We ran optB88-vdW//r2SCAN+rVV10 on tetrakis(dimethylamido)hafnium adsorbed on a full inhibitor layer of acetic acid (bound by AcOH → C2H3O2* + H*; 3.2 per nm²) on bare C54-TiSi2(001) (1.57 nm² cell) (remark: not checked against measurements; the slab has a lower form) and found that its molecular adsorption energy (negative if bound) is -1.24 eV. We ran rev-vdW-DF2//r2SCAN+rVV10 on Mo(CO)6 adsorbed on a full inhibitor layer of butyltrihydroxysilane (bound by Si(nBu)(OH)3 + H* → SiC4H11O2* + H2O; 2.8 per nm²), less one molecule per cell, on amorphous SiO₂ with 4.1×10¹⁴ OH/cm² (in-plane cell area 1.45 nm²) (remark: not checked against measurements; one patch of a glass that a learned potential made; the slab has a lower form) and found that its molecular adsorption energy (negative if bound) is -0.66 eV. When Mo(C6H6)2 adsorbed on a full inhibitor layer of acetic acid (bound by AcOH + NH2* → C2H3O2* + NH3; 4.3 per nm²) on amorphous Si₃N₄ with surface densities of 4.3 NH₂ and 4.3 NH per nm² (in-plane cell area 1.16 nm²) is calculated with rev-vdW-DF2//r2SCAN+rVV10 (remark: not checked against measurements; a structure isn't fully relaxed; one patch of a glass that a learned potential made; the slab has a lower form), the molecular adsorption energy (negative if bound) is -0.63 eV. When H2O adsorbed on a full inhibitor layer of (dimethylamino)trimethylsilane (bound by SiMe3(NMe2) → SiC5H14N* + ½ H2; 1.8 per nm²) on bare Pt(111) (1.67 nm² cell) is calculated with optB88-vdW//r2SCAN+rVV10 (remark: r2SCAN+rVV10 missed its lab check on layers' densities and losses), the molecular adsorption energy (negative if bound) is -0.36 eV. When dichlorodimethylsilane adsorbed on clean Ru(0001) surface (in-plane cell area 1.01 nm²) is calculated with RPBE//r2SCAN+rVV10 (remark: not checked against measurements), the molecular adsorption energy (negative if bound) is 0.53 eV. When tetrakis(dimethylamido)hafnium adsorbed on a full inhibitor layer of (dimethylamino)trimethylsilane (bound by SiMe3(NMe2) + H* → SiC3H9* + C2H7N; 2.5 per nm²) on amorphous HfO₂ with 6.7×10¹⁴ OH/cm² (in-plane cell area 1.19 nm²) is calculated with rev-vdW-DF2//r2SCAN+rVV10 (remark: not checked against measurements; one patch of a glass that a learned potential made), the molecular adsorption energy (negative if bound) is -0.76 eV. When HfCl4 adsorbed on a full inhibitor layer of acetic acid (bound by AcOH + OH* → C2H3O2* + H2O; 5.7 per nm²) on wurtzite CoO(0001) with 5.7 bridging OH per nm² (a model of cobalt's native oxide) (1.40 nm² cell) is calculated with HSE06-D3(BJ)//r2SCAN+rVV10 (remark: not checked against measurements; includes a rearrangement of the surface), the molecular adsorption energy (negative if bound) is -0.56 eV. When MoCl5 adsorbed on a full inhibitor layer of ethanol (bound by EtOH → C2H5O* + ½ H2; 5.9 per nm²), less one molecule per cell, on clean Mo(110) surface (in-plane cell area 1.54 nm²) is calculated with r2SCAN+rVV10 (remark: not checked against measurements; the inhibitors move aside, over an unknown barrier; the reference layer relaxed to a lower form), the molecular adsorption energy (negative if bound) is -5.56 eV. We ran optB88-vdW//r2SCAN+rVV10 on bis(ethylbenzene)molybdenum adsorbed on a full inhibitor layer of butylphosphonic acid (bound by BuPO3H2 → PC4H10O3* + ½ H2; 5.4 per nm²), less one molecule per cell, on bare W(110) (1.48 nm² cell) (remark: not checked against measurements; the reference layer relaxed to a lower form) and found that its molecular adsorption energy (negative if bound) is -0.84 eV. We ran rev-vdW-DF2//r2SCAN+rVV10 on butanal adsorbed on amorphous WO₃, OH coverage 4.1 nm⁻² (native WOx model) (in-plane cell area 1.46 nm²) (remark: not checked against measurements; one patch of a glass that a learned potential made) and found that its molecular adsorption energy (negative if bound) is -0.99 eV. We ran rev-vdW-DF2//r2SCAN+rVV10 on MoO2Cl2 adsorbed on a full inhibitor layer of butylphosphonic acid (bound by BuPO3H2 + OH* → PC4H10O3* + H2O; 3.4 per nm²), less one molecule per cell, on amorphous TiO₂ with 4.1×10¹⁴ OH/cm² (in-plane cell area 1.46 nm²) (remark: not checked against measurements; one patch of a glass that a learned potential made; the reference layer relaxed to a lower form) and found that its molecular adsorption energy (negative if bound) is -0.77 eV. We ran optB88-vdW//r2SCAN+rVV10 on bis(cyclopentadienyl)ruthenium adsorbed on 4H-SiC(0001) with 1 ML of H (one atop each surface Si) (in-plane cell area 0.98 nm²) (remark: not checked against measurements; on the hexagonally stacked one of this polytype's two terraces) and found that its molecular adsorption energy (negative if bound) is -0.52 eV. When H2O adsorbed on a full inhibitor layer of aniline (bound by aniline + OH* → C6H6N* + H2O; 4.2 per nm²) on Cu₂O(100) surface bearing 5.6 bridging OH groups per nm², representing the native oxide of copper (in-plane cell area 1.43 nm²) is calculated with HSE06-D3(BJ)//r2SCAN+rVV10 (remark: r2SCAN+rVV10 missed its lab check on layers' densities and losses), the molecular adsorption energy (negative if bound) is -0.32 eV. We ran HSE06-D3(BJ)//r2SCAN+rVV10 on methoxo(methyl)bis(methylcyclopentadienyl)hafnium adsorbed on hydroxylated monoclinic ZrO2(-111), with 4.5 bridging OH per nm² (1.33 nm² cell) (remark: not checked against measurements; includes a rearrangement of the surface) and found that its molecular adsorption energy (negative if bound) is -1.91 eV. We ran optB88-vdW//r2SCAN+rVV10 on HfCl4 adsorbed on a full inhibitor layer of trimethoxy(propyl)silane (bound by Si(nPr)(OMe)3 + H* → SiC5H13O2* + CH4O; 1.8 per nm²), less one molecule per cell, on TiN(111) with θ(O) = 1 at the next N sites and θ(H) = 1/3 on top of the O (in-plane cell area 1.62 nm²) (remark: not checked against measurements) and found that its molecular adsorption energy (negative if bound) is -1.59 eV. When H2 adsorbed on amorphous Al2O3 with 7.2 OH per nm², carrying the product of MoF6 → MoF5* + F* (with one of the surface's O pulled off it and onto the Mo in the product's settled form, so that the unit has no bond to the surface) (in-plane cell area 1.11 nm²) is calculated with rev-vdW-DF2//r2SCAN+rVV10 (remark: not checked against measurements; one patch of a glass that a learned potential made; the precursor's own reaction is doubtful; the slab has a lower form), the molecular adsorption energy (negative if bound) is -0.09 eV. We ran HSE06-D3(BJ)//r2SCAN+rVV10 on dimethylbis(methylcyclopentadienyl)hafnium adsorbed on AlN(0001) with three NH₂ and one NH₃ per four surface Al atoms (in-plane cell area 1.00 nm²) (remark: not checked against measurements; the polar slab has an unscreened field) and found that its molecular adsorption energy (negative if bound) is -0.80 eV. When TaCl5 adsorbed on a full inhibitor layer of aniline (bound by aniline → C6H6N* + ½ H2; 5.4 per nm²) on bare Cu(111) (1.48 nm² cell) is calculated with optB88-vdW//r2SCAN+rVV10 (remark: not checked against measurements), the molecular adsorption energy (negative if bound) is -0.53 eV.